First-principles data

According to DFT (PBE), Ta4Nb2N3 (C2/m) has a density ρ of 13.00 g/cm^3, an average distance from each atom to its closest neighbor of 2.158 Å, a unit-cell parameter a of 5.299 Å, a b-axis length of 9.230 Å, a unit cell dimension c of 4.970 Å and a cell angle beta (conventional cell) of 90.00 degrees. At the DFT (PBEsol) level, TaNb3 (Fm-3m) shows a density ρ of 10.87 g/cm^3, an average distance from each atom to its closest neighbor of 2.836 Å, a unit-cell parameter a of 6.549 Å, an average distance from Nb to its 8 nearest neighbors of 2.836 Å and an average distance from Ta to its 8 nearest neighbors of 2.836 Å. According to DFT (PBEsol), h-ScN has a density ρ of 3.725 g/cm^3, an average distance from each atom to its closest neighbor of 2.131 Å and an average distance from Sc to its 4 nearest neighbors of 2.155 Å. When ScN (cubic, Fm-3m) is measured, the density is 4.21 g/cm³ (theoretical density). At the DFT (PBEsol) level, ZrSi2N4 (P21/m) shows a density ρ of 3.899 g/cm^3, an average distance from each atom to its closest neighbor of 1.783 Å, a unit-cell parameter a of 7.914 Å, a b-axis length of 3.052 Å, a unit cell dimension c of 7.929 Å and a cell angle beta (conventional cell) of 115.2 degrees. At the DFT (r2SCAN) level, Al3Ga3P2As3Sb (Cm) shows a density ρ of 4.218 g/cm^3, an average distance from each atom to its closest neighbor of 2.422 Å, a unit-cell parameter a of 14.90 Å, a b-axis length of 4.003 Å, a unit cell dimension c of 9.580 Å and a cell angle beta (conventional cell) of 105.8 degrees. According to DFT (PBE), Zn4SSeTe2 (Pmm2) has a density ρ of 5.100 g/cm^3, an average distance from each atom to its closest neighbor of 2.491 Å, a unit-cell parameter a of 4.172 Å, a b-axis length of 8.352 Å, a unit cell dimension c of 5.865 Å and an average distance from Zn to its 4 nearest neighbors of 2.554 Å. At the rev-vdW-DF2 level, W2Mo2SeSTe6 (Cm) shows a density ρ of 8.304 g/cm^3, an average distance from each atom to its closest neighbor of 2.637 Å, a unit-cell parameter a of 28.36 Å, a b-axis length of 3.460 Å, a unit cell dimension c of 5.986 Å and a cell angle beta (conventional cell) of 102.1 degrees. At the DFT (PBEsol) level, InAsCrO6 (P312) shows a density ρ of 6.090 g/cm^3, an average distance from each atom to its closest neighbor of 1.915 Å, a unit-cell parameter a of 5.013 Å, a unit cell dimension c of 4.231 Å, an average distance from In to its 6 nearest neighbors of 2.109 Å and an average distance from As to its 6 nearest neighbors of 1.881 Å. At the DFT (PBEsol) level, Mg2Co (P6222) shows a density ρ of 3.579 g/cm^3, an average distance from each atom to its closest neighbor of 2.613 Å, a unit-cell parameter a of 5.094 Å, a unit cell dimension c of 13.32 Å and an average distance from Co to its 10 nearest neighbors of 2.629 Å. At the DFT (r2SCAN) level, HfZr3N4 (Pm-3m) shows a density ρ of 8.848 g/cm^3, an average distance from each atom to its closest neighbor of 2.284 Å, a unit-cell parameter a of 4.569 Å, an average distance from Zr to its 6 nearest neighbors of 2.284 Å and an average distance from Hf to its 6 nearest neighbors of 2.284 Å. According to DFT (PBEsol), MgZnSe2 (P-4m2) has a density ρ of 4.242 g/cm^3, an average distance from each atom to its closest neighbor of 2.483 Å, an average distance from Zn to its 4 nearest neighbors of 2.459 Å and an average distance from Mg to its 4 nearest neighbors of 2.555 Å. According to DFT (PBE), Zr2ScRu3P3 (Amm2) has a density ρ of 7.535 g/cm^3, an average distance from each atom to its closest neighbor of 2.545 Å, a unit-cell parameter a of 3.752 Å, a b-axis length of 11.31 Å, a unit cell dimension c of 6.478 Å and an average distance from Sc to its 11 nearest neighbors of 2.847 Å. At the DFT (PBEsol) level, InAlO3 (R-3c) shows a density ρ of 6.331 g/cm^3, an average distance from each atom to its closest neighbor of 1.943 Å, a unit-cell parameter a of 5.182 Å, a unit cell dimension c of 12.84 Å and an average distance from In to its 3 nearest neighbors of 2.070 Å. According to DFT (PBE), MgZnSi2N4 (Pc) has a density ρ of 3.915 g/cm^3, an average distance from each atom to its closest neighbor of 1.833 Å, a unit-cell parameter a of 5.054 Å, a b-axis length of 5.294 Å, a unit cell dimension c of 8.149 Å and a cell angle beta (conventional cell) of 128.2 degrees. At the DFT (PBE) level, AlIn3GaP5 (Pm) shows a density ρ of 4.106 g/cm^3, an average distance from each atom to its closest neighbor of 2.448 Å, a unit-cell parameter a of 7.073 Å, a b-axis length of 4.084 Å, a unit cell dimension c of 16.85 Å and a cell angle beta (conventional cell) of 98.05 degrees. At the DFT (PBE) level, NaSbO2 (C2/c) shows a density ρ of 4.539 g/cm^3, an average distance from each atom to its closest neighbor of 2.085 Å, a unit-cell parameter a of 7.552 Å, a b-axis length of 7.776 Å, a unit cell dimension c of 5.628 Å and a cell angle beta (conventional cell) of 128.5 degrees.